DFT results

C40 TaSi2 (No. 181), sodium on the silicon site (NaSi), dopant: Na, 16.7%
functional: r2SCAN-L
electronic density of states near the Fermi level (within about 0.4 eV): 0.456 states/eV per atom

Ge2SbTe2Se (No. 6)
functional: rVV10
electronic density of states near the Fermi level (within about 0.4 eV): 0.275 states/eV per atom
E_mix (ref. Ge2SbSe3 and Ge2SbTe3, both P21/m): 1.906 meV atom⁻¹

AuPd9Ta2 (No. 123), neutral palladium antisite on the tantalum site (PdTa), 24-atom host supercell
functional: OFR2
electronic density of states near the Fermi level (within about 0.4 eV): 0.704 states/eV per atom

NiIrSr2 (No. 160), palladium on the iridium site (PdIr), 1/7 substitution
functional: PBEsol
electronic density of states near the Fermi level (within about 0.4 eV): 1.053 states/eV per atom

V2AlC MAX phase (P63/mmc), Br substituting for C, 1 in 8
functional: LDA
electronic density of states near the Fermi level (within about 0.4 eV): 0.647 states/eV per atom

Nb2ZrSnS8 (No. 10), neutral niobium self-interstitial (Nb_i), 24-atom host supercell
functional: optB88-vdW
electronic density of states near the Fermi level (within about 0.4 eV): 0.490 states/eV per atom

Sc7Si2Te2 (No. 44)
functional: HISS
electronic density of states near the Fermi level (within about 0.4 eV): 0.564 states/eV per atom

Y8Ge5Te (No. 82), neutral carbon interstitial defect (C_i), 28-atom host supercell
functional: r2SCAN+SOC
electronic density of states near the Fermi level (within about 0.4 eV): 0.478 states/eV per atom

Pt8Y3Ca (No. 156)
functional: MS-B86bl
electronic density of states near the Fermi level (within about 0.4 eV): 0.627 states/eV per atom

anti-CdI2-type Ti2O, rhenium on the titanium site (ReTi), 1/18 substitution
functional: OFR2
electronic density of states near the Fermi level (within about 0.4 eV): 0.449 states/eV per atom

Sn3La3Ca2 (No. 193), neutral hydrogen interstitial defect (H_i), 32-atom host supercell
functional: HISS
electronic density of states near the Fermi level (within about 0.4 eV): 0.305 states/eV per atom

AgCd3Ca4 (No. 229)
functional: LDA
electronic density of states near the Fermi level (within about 0.4 eV): 0.718 states/eV per atom

Sc3RhGa3Si2 (P31m), Mg substituting for Sc, 1 in 9
functional: SOGGA
electronic density of states near the Fermi level (within about 0.4 eV): 0.314 states/eV per atom

TaNb2Mo3 (Pmma), neutral Ta-on-Mo antisite (site 2 of 3), 24-atom cell
functional: HSE06
electronic density of states near the Fermi level (within about 0.4 eV): 0.686 states/eV per atom

Pd5MgTe (No. 123), neutral vacancy on the tellurium sublattice (VTe), 28-atom host supercell
functional: PBEsol
electronic density of states near the Fermi level (within about 0.4 eV): 0.554 states/eV per atom

InVSc2N (No. 123), neutral vacancy on the indium sublattice (v_In), 30-atom host supercell
functional: HSE06
electronic density of states near the Fermi level (within about 0.4 eV): 0.342 states/eV per atom
spin polarization around the Fermi energy: 10.42 %
net magnetic moment of the simulation cell (spin only): 15.37 μB
max. atomic spin moment ms: 2.071 μB

WNb5CN5 (No. 8), neutral vacancy on the nitrogen sublattice (VN) (site 4 of 5), 36-atom host supercell
functional: HSE06
electronic density of states near the Fermi level (within about 0.4 eV): 0.163 states/eV per atom

Al2Ni4ZrSc (No. 187)
functional: LDA
electronic density of states near the Fermi level (within about 0.4 eV): 0.660 states/eV per atom

Ga7Pt2Sc (No. 139), neutral vacancy on the gallium sublattice (VGa) (4-fold site), 30-atom host supercell
functional: r2SCAN+SOC
electronic density of states near the Fermi level (within about 0.4 eV): 0.316 states/eV per atom

Sn2Pd4ScMg (No. 166), neutral magnesium antisite on the scandium site (MgSc), 32-atom host supercell
functional: GAM
electronic density of states near the Fermi level (within about 0.4 eV): 0.422 states/eV per atom

Ga3Au4La2Si (No. 115)
functional: PBEsol
electronic density of states near the Fermi level (within about 0.4 eV): 0.501 states/eV per atom

CuAu2Pd2 (No. 12), cadmium on the palladium site (CdPd) (next to 7 Au, 3 Cu and 2 Pd), dopant: Cd, 25%
functional: AM05
electronic density of states near the Fermi level (within about 0.4 eV): 0.398 states/eV per atom

GaIn4Te3Se2 (No. 8)
functional: PBEsol
electronic density of states near the Fermi level (within about 0.4 eV): 0.423 states/eV per atom

A15 PtTi3
functional: r2SCAN
electronic density of states near the Fermi level (within about 0.4 eV): 1.159 states/eV per atom